crystal	symmetry	case	functional	remark	result
TaNb4Fe	C2/m	-	HSE06 hybrid DFT	-	near-Fermi-level density of states (DOS, window half-width ≈ 0.4 eV) 0.808 states/eV per atom; spin polarization ratio near the Fermi energy -5.61 %; maximum local spin moment 2.963 Bohr magnetons; mixing energy relative to Ta₅Fe and Nb₅Fe in the C2/m structure 12.46 meV/atom
Ni₂ZrGe₂	I4/mmm	aluminum-for-germanium substitution, 1 in 10	DFT (PBEsol)	-	near-Fermi-level density of states (DOS, window half-width ≈ 0.4 eV) 0.680 states/eV per atom
D019 MoCo3	P63/mmc	Al substituting for Mo, 16.7% Al	SOGGA	-	near-Fermi-level density of states (DOS, window half-width ≈ 0.4 eV) 1.005 states/eV per atom; total magnetic moment per cell 0.001 Bohr magnetons; maximum local spin moment 0.000 Bohr magnetons
ZrIrPt₂	P4/mmm	-	r2SCAN+rVV10	-	near-Fermi-level density of states (DOS, window half-width ≈ 0.4 eV) 0.511 states/eV per atom
NbSiSe	P4/nmm	-	r2SCAN+D3(BJ)	-	near-Fermi-level density of states (DOS, window half-width ≈ 0.4 eV) 0.386 states/eV per atom
A15 Nb₃Pt	-	beryllium-for-platinum substitution, 1 in 8	r2SCAN meta-GGA	-	near-Fermi-level density of states (DOS, window half-width ≈ 0.4 eV) 0.924 states/eV per atom
InNiGe	F-43m	neutral germanium-on-indium antisite defect, 24-atom cell	DFT (PBEsol)	-	near-Fermi-level density of states (DOS, window half-width ≈ 0.4 eV) 0.380 states/eV per atom
CaMnNiP₂	I-4m2	neutral manganese-site vacancy, 25-atom cell	AM05	-	near-Fermi-level density of states (DOS, window half-width ≈ 0.4 eV) 0.575 states/eV per atom
Cr₃Ni	Pm-3n	platinum-for-nickel substitution, 1 in 8	DFT (PBEsol)	-	near-Fermi-level density of states (DOS, window half-width ≈ 0.4 eV) 1.359 states/eV per atom
MAX-phase Ti₂GaN	-	hafnium-for-titanium substitution, 1 in 16	DFT-LDA	-	near-Fermi-level density of states (DOS, window half-width ≈ 0.4 eV) 0.441 states/eV per atom
W4Mo	I4/m	neutral W vacancy, 25-atom cell	rev-vdW-DF2	-	near-Fermi-level density of states (DOS, window half-width ≈ 0.4 eV) 0.538 states/eV per atom
Y4Au3Zn	P4/mmm	Mg substituting for Zn, 1 in 4	r2SCAN+rVV10	-	near-Fermi-level density of states (DOS, window half-width ≈ 0.4 eV) 0.617 states/eV per atom
paramontroseite VO₂	-	iron-for-vanadium substitution, 1 in 8	r2SCAN meta-GGA	-	near-Fermi-level density of states (DOS, window half-width ≈ 0.4 eV) 0.462 states/eV per atom; spin polarization ratio near the Fermi energy 45.75 %; total magnetic moment per cell 10.96 Bohr magnetons; maximum local spin moment 3.928 Bohr magnetons
Pt₇ZnSi₂	I4/mmm	-	DFT (PBEsol)	doubtful: it relaxed to a cell whose proportions differ from the given one's by over 8%	near-Fermi-level density of states (DOS, window half-width ≈ 0.4 eV) 0.414 states/eV per atom
YTiPd₆	Pmm2	-	DFT (PBEsol)	-	near-Fermi-level density of states (DOS, window half-width ≈ 0.4 eV) 0.497 states/eV per atom
Hf₂Ni	I4/mcm	copper-for-nickel substitution, 25% Cu	DFT (PBEsol)	-	near-Fermi-level density of states (DOS, window half-width ≈ 0.4 eV) 1.105 states/eV per atom
Hf5Zr3C8	P3m1	Ta substituting for Zr (site 2 of 3), 1 in 9	HSE06 hybrid DFT	doubtful	near-Fermi-level density of states (DOS, window half-width ≈ 0.4 eV) 0.198 states/eV per atom
TiCoSi	P-62m	silver-for-cobalt substitution, 1 in 9	DFT-LDA	-	near-Fermi-level density of states (DOS, window half-width ≈ 0.4 eV) 0.756 states/eV per atom
ZrTa3Nb4	P4/mmm	neutral Zr vacancy, 32-atom cell	BEEF-vdW	-	near-Fermi-level density of states (DOS, window half-width ≈ 0.4 eV) 1.300 states/eV per atom
La₂Pt₂SbP	P3m1	neutral phosphorus-on-platinum antisite defect (next to 3 Sb), 24-atom cell	r2SCAN meta-GGA	-	near-Fermi-level density of states (DOS, window half-width ≈ 0.4 eV) 0.437 states/eV per atom
Te3P4	C2/m	-	DFT-LDA	-	near-Fermi-level density of states (DOS, window half-width ≈ 0.4 eV) 0.267 states/eV per atom
D022 TiAl₃	I4/mmm	cobalt-for-aluminum substitution (site 1 of 2), 1 in 27	AM05	-	near-Fermi-level density of states (DOS, window half-width ≈ 0.4 eV) 0.581 states/eV per atom; spin polarization ratio near the Fermi energy -6.01 %; total magnetic moment per cell 2.271 Bohr magnetons; maximum local spin moment 1.502 Bohr magnetons
Ti₂TaRu₄Al	P4/mmm	-	HSE06 hybrid DFT	-	near-Fermi-level density of states (DOS, window half-width ≈ 0.4 eV) 0.087 states/eV per atom
Heusler MnCo₂Si	-	beryllium-for-cobalt substitution, 1 in 16	HSE06 hybrid DFT	-	near-Fermi-level density of states (DOS, window half-width ≈ 0.4 eV) 0.182 states/eV per atom; spin polarization ratio near the Fermi energy 63.57 %; total magnetic moment per cell 43 Bohr magnetons; maximum local spin moment 3.533 Bohr magnetons